otherwise H-covered Si(111), reaction CH3* + H* → CH4(g) (recombinative desorption) at two neighbouring top atoms (Si-CH3 and Si-H), 1.15 nm² cell | RPBE//r2SCAN+rVV10 (remark: not checked against measurements; a state with two lone dangling bonds may have a lower, spin-polarized form) | energy of reaction including desorption of the gaseous product 1.71 eV | reaction energy (to the adsorbed products, before desorption) 1.77 eV | energy cost of releasing the product molecule from the surface into the gas phase -0.06 eV
surface reaction CH₂C(O)CHC(C)O* + O* ⟶ CH₂C(O)CC(C)O* + OH* on the Mo(321) slab | optB88-vdW//rev-vdW-DF2 (remark: not checked against measurements) | ΔE of reaction with adsorbates at infinite separation 0.90 eV
Ru(101̄5): C₂H₂* → 2 CH* | optB88-vdW//rev-vdW-DF2 (remark: not checked against measurements) | ΔE of reaction with adsorbates at infinite separation -0.31 eV
dissociation of adsorbed CH₃CH₂CH into CH₃CH₂C* and H* on Si-terminated C54 TiSi₂(111) | RPBE//rev-vdW-DF2 (remark: not checked against measurements) | ΔE of reaction with adsorbates at infinite separation 0.30 eV
reaction Al(Me-amd)(CH3)* → Al(Me-amd)* + CH3* on Al-terminated θ-CuAl2(001) precovered with 8.2 N per nm², 1.46 nm² cell, Me-amd: N,N'-dimethylacetamidinate | r2SCAN+rVV10//rev-vdW-DF2 (remark: this method puts whole depositions too far uphill; the surface itself rearranges; the search may have missed a lower arrangement of the layer; may include a further rebuilding of the surface) | ΔE of reaction with adsorbates at infinite separation 1.19 eV
clean tungsten (110) surface, reaction Hthd → C11H19O2* + H* (in which further bonds part too; Hthd = 2,2,6,6-tetramethyl-3,5-heptanedione (enol)), slab cell with a surface area of 1.48 nm² | rev-vdW-DF2//r2SCAN+rVV10 (remark: not checked against measurements; other bonds change too) | ΔE, separated reactants → adsorbed products -3.18 eV
a-Si₃N₄ with an areal density of 4.3 per nm² for NH₂ and 4.3 per nm² for NH, reaction N-H* + HfCl4 → N-HfCl3* + HCl at a full inhibitor layer of 1,2-ethanedithiol (bound by ethanedithiol + NH2* → C2H5S2* + NH3; 3.4 per nm²), slab cell with a surface area of 1.16 nm² | optB88-vdW//r2SCAN+rVV10 (remark: not checked against measurements; its edge-sharing tetrahedra may be unusually reactive; one patch of a glass that a learned potential made; the reference layer relaxed to a lower form; the slab has a lower form) | E(separated products) − E(separated reactants) 0.29 eV
MgSiO₃ (amorphous), reaction Si-O + HF → Si-F + H-O of one molecule with one Si-O bond, at a 1.62 Å scissile bond chosen as representative, where the attacked silicon has 4 O ligands and the leaving oxygen binds 1 Si and 2 Mg at 98° and 130° to the bond | r2SCAN on r2SCAN+rVV10 geometries (remark: the same calculation in r2SCAN+rVV10 missed its lab check on reaction energies; a learned potential made the glass; other bonds change too; the search is unsure in glasses with a metal) | E(product) − E(empty glass) − E(free molecule) -0.03 eV
NH₂/NH₃-terminated AlN(0001), with NH₂ on 3/4 and NH₃ on 1/4 of the topmost Al atoms, reaction NH2* + AcOH → OAc* + NH3 (AcOH = acetic acid), slab cell with a surface area of 1.00 nm² | optB88-vdW//r2SCAN+rVV10 (remark: not checked against measurements; the polar slab has an unscreened field) | ΔE, separated reactants → adsorbed products -0.96 eV | E(separated products) − E(separated reactants) -0.66 eV | byproduct desorption energy, E_des 0.30 eV
a-SiO₂ with a surface OH coverage of 4.1 per nm², reaction O-H* + Hf(MeCp)2Me2 → O-Hf(MeCp)2Me* + CH4 (Hf(MeCp)2Me2 = dimethylbis(methylcyclopentadienyl)hafnium) at a full inhibitor layer of acetic acid (bound by AcOH + OH* → C2H3O2* + H2O; 3.4 per nm²), less one molecule per cell,, slab cell with a surface area of 1.45 nm² | optB88-vdW//r2SCAN+rVV10 (remark: not checked against measurements; one patch of a glass that a learned potential made; the separated products may be too high; the slab has a lower form) | E(separated products) − E(separated reactants) -2.40 eV
reaction Ru(CH3C(O)CC(CH3)O)(acac)2* → Ru(acac)2* + CH3C(O)CC(CH3)O* on Al-terminated RuAl(100), acac: acetylacetonate | RPBE//rev-vdW-DF2 (remark: this method puts whole depositions too far uphill; close to its periodic image, so may depend on the cell's size) | ΔE of reaction with adsorbates at infinite separation -2.50 eV
CH₂C(C)OH* → CHC(C)OH* + H* on Cu(111) | RPBE//rev-vdW-DF2 (remark: not checked against measurements) | ΔE of reaction with adsorbates at infinite separation 1.06 eV
RhCl(PF₃)* → RhCl* + PF₃* on Rh(111) precovered with 6.0 O atoms/nm², lateral cell area: 1.01 nm² | r2SCAN+rVV10//rev-vdW-DF2 (remark: this method puts whole depositions too far uphill; the slab's lower magnetic state isn't used) | ΔE of reaction with adsorbates at infinite separation -0.55 eV
HfSiO₄ (amorphous), reaction Si-O + H2 → Si-H + H-O of one molecule with one Si-O bond, at a 1.65 Å scissile bond chosen as representative, where the attacked silicon has 4 O ligands and the leaving oxygen binds 1 Si and 2 Hf at 95° and 127° to the bond | r2SCAN on r2SCAN+rVV10 geometries (remark: the same calculation in r2SCAN+rVV10 missed its lab check on reaction energies; a learned potential made the glass; other bonds change too; the search is unsure in glasses with a metal) | E(product) − E(empty glass) − E(free molecule) 1.52 eV
NH₃* + Cl* → NH₂* + HCl* on NiAl(110) (Al/Ni termination) | optB88-vdW//rev-vdW-DF2 (remark: not checked against measurements) | ΔE of reaction with adsorbates at infinite separation 1.17 eV
HfSi(210) surface reaction SiBr₂I* → SiBrI* + Br* (Si-terminated slab, cell edges b < c < a) | r2SCAN+rVV10//rev-vdW-DF2 (remark: not checked against measurements) | ΔE of reaction with adsorbates at infinite separation -0.41 eV
a-HfO₂ with a surface OH coverage of 6.7 per nm², reaction Mo(CO)6 → Mo(CO)5* + CO, slab cell with a surface area of 1.19 nm² | ωB97M-V//r2SCAN+rVV10 (remark: not checked against measurements; one patch of a glass that a learned potential made) | ΔE, separated reactants → adsorbed products -0.35 eV | E(separated products) − E(separated reactants) -0.04 eV | byproduct desorption energy, E_des 0.31 eV
reaction Ir(Cp)* → Ir(cyclo[CCHCHCHCH])* + H* on Ir(211) | optB88-vdW//rev-vdW-DF2 (remark: this method puts whole depositions too far uphill) | ΔE of reaction with adsorbates at infinite separation -0.08 eV
the reaction CH2CH* → CH2* + CH* on Al-terminated γ-TiAl(110) | optB88-vdW//rev-vdW-DF2 (remark: not checked against measurements) | ΔE of reaction with adsorbates at infinite separation -0.71 eV
step in which adsorbed MoF₆ and adsorbed SiH₃ react to give adsorbed MoF₅ and adsorbed SiH₃F on Si-terminated tetragonal MoSi₂(112) | r2SCAN+rVV10//rev-vdW-DF2 (remark: this method puts whole depositions too far uphill) | ΔE of reaction with adsorbates at infinite separation -0.17 eV
the reaction SiH2N(C(CH3)(NCH3))(CH3)* → Me-amd* + SiH2* on Si-terminated IrSi(011) (axes b < a < c), Me-amd: N,N'-dimethylacetamidinate | optB88-vdW//rev-vdW-DF2 (remark: not checked against measurements) | ΔE of reaction with adsorbates at infinite separation -0.09 eV
H atom transfer from adsorbed CH₂NH₂ to the Si-terminated TaSi₂(101̄2) surface, leaving CH₂NH* | RPBE//rev-vdW-DF2 (remark: not checked against measurements; the surface itself rearranges) | ΔE of reaction with adsorbates at infinite separation 0.10 eV
a-Al₂O₃ with a surface OH coverage of 7.2 per nm², reaction O-H* + Ru(EtCp)2 → O-Ru(EtCp)* + EtCpH (Ru(EtCp)2 = bis(ethylcyclopentadienyl)ruthenium) at a full inhibitor layer of bis(dimethylamino)dimethylsilane (bound by SiMe2(NMe2)2 + H* → SiC4H12N* + C2H7N; 1.8 per nm²), less one molecule per cell,, slab cell with a surface area of 1.11 nm² | optB88-vdW//r2SCAN+rVV10 (remark: not checked against measurements; one patch of a glass that a learned potential made; the slab has a lower form) | ΔE, separated reactants → adsorbed products 0.03 eV | E(separated products) − E(separated reactants) 1.22 eV
surface reaction N₂* → 2 N* over the Si-terminated (111) plane of NiSi₂ | r2SCAN+rVV10//rev-vdW-DF2 (remark: not checked against measurements) | ΔE of reaction with adsorbates at infinite separation 1.62 eV